Q: What does PBEsol+DMFT give for NbIrCuAl in P4$_2$/mmc?
A: The calculated energy band gap is 0.0 eV.

Q: What does GGA-PBEsol give for Sc$_4$CuO$_7$ in C2/m?
A: The calculated energy band gap is 0.0 eV.

Q: What does HSE06 give for cubic perovskite sodium niobate (pressurized to 4 GPa)?
A: The calculated energy band gap is 3.1 eV.
Experiment gives NaNbO3 (cubic perovskite, Pm-3m) at ambient pressure a band gap of 3.29 eV.

Q: What does HSEsol give for CoPtIr2Si5 in P3m1?
A: The calculated energy band gap is 0.0 eV.

Q: What does HSE06 give for Al$_5$N$_2$P$_2$As in I$\bar{4}$m2 (with the lattice vectors of Al$_5$N$_2$P$_2$Sb)?
A: The calculated energy band gap is 0.0 eV.

Task: estimate the vdW-DF-cx result for MoSe$_2$ (molybdenum diselenide) in P$\bar{6}$m2 (pressurized to 2 GPa).
Answer: calculated energy band gap 0.8 eV
As measured, MoSe2 (2H, P63/mmc) at ambient pressure has a band gap of 1.1 eV (bulk, indirect).

Q: What does GGA-PBEsol give for MgCdZnHgS4 in I-4?
A: The calculated energy band gap is 1.3 eV.

Task: estimate the HSE06 result for Pd$_7$Pb in Fm$\bar{3}$m (pressurized to 8 GPa).
Answer: calculated energy band gap 0.0 eV

Q: What does GW (G0W0@PBEsol) give for YIn5AlN7 in R3m (+1% biaxial strain in the (0001) plane)?
A: The calculated energy band gap is 1.1 eV.

Q: What does r2SCAN+D3(BJ) give for C$_8$H$_9$NSe in P$\bar{1}$ (pressurized to 0.5 GPa)?
A: The calculated energy band gap is 2.2 eV.

Task: estimate the AM05 result for BaCdPt in P4/nmm (-1.2% biaxial strain in the (001) plane).
Answer: calculated energy band gap 0.0 eV

Q: What does evGW0@PBEsol give for monoclinic AlCl3 in P21/c (at 8 GPa)?
A: The calculated energy band gap is 6.5 eV.

Q: What does LDA give for LiNbO3-type zinc metagermanate in R3c (pressurized to 3 GPa)?
A: The calculated energy band gap is 1.9 eV.

Q: What does HSE06 give for Ba3SSe2 in Immm (+4.5% shear strain between [001] and [100])?
A: The calculated energy band gap is 2.8 eV.

Task: estimate the rev-vdW-DF2 result for Ge$_2$AlTaO$_6$ in R$\bar{3}$ (100% unlike-species pairs, R$\bar{3}$ ordering).
Answer: calculated energy band gap 2.2 eV

Task: estimate the HISS result for Pb$_4$GeS$_2$Se$_3$ in R$\bar{3}$m ((11$\bar{2}$0) biaxial strain, ε = -1.5%).
Answer: calculated energy band gap 0.6 eV

Q: What does HSE06 give for a sheet of HfZrTi2Se8?
A: The calculated energy band gap is 0.6 eV.

Q: What does HSE12s give for ZrSnSe$_4$ in Imm2?
A: The calculated energy band gap is 0.9 eV.

Q: What does SOGGA11 give for YScTi$_4$Co$_2$ in Pm?
A: The calculated energy band gap is 0.0 eV.

Task: estimate the HSEsol result for a two-dimensional crystal of BiSbTe$_3$ (ε$_{xx}$ = +4%, other strain components zero, x ∥ shortest lattice vector).
Answer: calculated energy band gap 0.9 eV

Q: What does HSE06 give for Sr$_6$TeS$_4$Se in C2/m (pressurized to 1 GPa)?
A: The calculated energy band gap is 2.9 eV.

Task: estimate the LDA result for WMo$_2$Se$_4$Te$_2$ in P$\bar{6}$m2.
Answer: calculated energy band gap 0.6 eV

Q: What does LDA give for C$_{12}$F$_8$N$_4$S$_2$ in C2/m (pressurized to 4.5 GPa) (remark: doubtful: the k-mesh, or the interpolation on it, may be too coarse)?
A: The calculated energy band gap is 0.0 eV.

Task: estimate the CAM-B3LYP result for InAl3Sb3As in P3m1 (-1% biaxial strain in the (11-20) plane).
Answer: calculated energy band gap 2.8 eV